Q: What does DFT-LDA give for InGeP in R3m (remark: doubtful: it includes the strain energy of another functional's geometry)?
A: The ΔE$_{f}$ is 0.1 eV atom⁻¹.

Q: What does GGA-PBEsol give for CaBi$_{2}$TiO$_{6}$ in P$\bar{6}$m2?
A: The ΔE$_{f}$ is -2.0 eV atom⁻¹.

Task: estimate the GGA-PBEsol result for V5Ge in Cmmm.
Answer: ΔE$_{f}$ -0.2 eV atom⁻¹

Task: estimate the DFT-LDA result for ScY$_{6}$GaN$_{8}$ in P3m1.
Answer: ΔE$_{f}$ -1.7 eV atom⁻¹

Q: What does revTPSS give for BaZrTi2O7 in C2?
A: The ΔE$_{f}$ is -3.1 eV atom⁻¹.

Task: estimate the GGA-PBEsol result for CoAgCu$_{2}$Al$_{6}$ in P3m1.
Answer: ΔE$_{f}$ -0.3 eV atom⁻¹

Q: What does r²SCAN+SOC give for Mg$_{3}$Pt$_{4}$Al in I4/mmm (remark: doubtful: it includes the strain energy of another functional's geometry)?
A: The ΔE$_{f}$ is -0.9 eV atom⁻¹.

Task: estimate the MACE-MPA-0 (machine-learned potential) result for LaCuS3 in R-3c.
Answer: ΔE$_{f}$ -1.1 eV atom⁻¹

Q: What does GGA-PBEsol give for ZrPd$_{2}$In in P4/mmm?
A: The ΔE$_{f}$ is -0.6 eV atom⁻¹.

Q: What does mBEEF give for WAs in Cmcm (remark: doubtful: it includes the strain energy of another functional's geometry)?
A: The ΔE$_{f}$ is 0.2 eV atom⁻¹.

Task: estimate the r²SCAN result for Mg$_{2}$Hg$_{2}$Zn$_{3}$CuS$_{8}$ in Pm.
Answer: ΔE$_{f}$ -0.8 eV atom⁻¹

Q: What does PET-OMAD-S (machine-learned potential) give for Pt3PdSe8 in R-3m (remark: doubtful: it includes the strain energy of another functional's geometry)?
A: The ΔE$_{f}$ is -0.4 eV atom⁻¹.

Q: What does r²SCAN+SOC give for HfScZn$_{4}$ in P6$_{3}$mc?
A: The ΔE$_{f}$ is -0.3 eV atom⁻¹.

Q: What does r²SCAN+D3(BJ) give for C6F6 in P21/c?
A: The ΔE$_{f}$ is -1.0 eV atom⁻¹.

Task: estimate the SCAN+rVV10 result for Co$_{8}$BC$_{3}$ in C2/m (FM) (remark: doubtful: it includes the strain energy of another functional's geometry).
Answer: ΔE$_{f}$ 0.2 eV atom⁻¹

Task: estimate the DFT-LDA result for Ru$_{4}$Au$_{5}$ in I4/mmm (remark: doubtful: it includes the strain energy of another functional's geometry).
Answer: ΔE$_{f}$ 0.3 eV atom⁻¹

Q: What does DFT-LDA give for RuNi$_{7}$Si$_{8}$ in Cm (remark: doubtful: it includes the strain energy of another functional's geometry)?
A: The ΔE$_{f}$ is -0.6 eV atom⁻¹.

Task: estimate the revTPSS result for BaCaSn$_{2}$O$_{6}$ in P4/mmm (remark: doubtful: it includes the strain energy of another functional's geometry).
Answer: ΔE$_{f}$ -2.2 eV atom⁻¹

Q: What does TM give for Zr$_{3}$CdC in Cmcm (remark: doubtful: it includes the strain energy of another functional's geometry)?
A: The ΔE$_{f}$ is -0.5 eV atom⁻¹.

Q: What does SCAN+rVV10 give for BaNbP2 in R-3m?
A: The ΔE$_{f}$ is -0.9 eV atom⁻¹.

Task: estimate the vdW-DF result for Ti$_{3}$GaC in Pm$\bar{3}$m.
Answer: ΔE$_{f}$ -0.6 eV atom⁻¹

Q: What does optB88-vdW give for gamma-lead tetragermanate (remark: doubtful: it includes the strain energy of another functional's geometry)?
A: The ΔE$_{f}$ is -1.8 eV atom⁻¹.

Task: estimate the r²SCAN result for MgSc$_{2}$ZrO$_{6}$ in R3.
Answer: ΔE$_{f}$ -3.6 eV atom⁻¹

Task: estimate the GGA-PBEsol result for RuNiAu$_{5}$Al in Pmm2.
Answer: ΔE$_{f}$ 0.0 eV atom⁻¹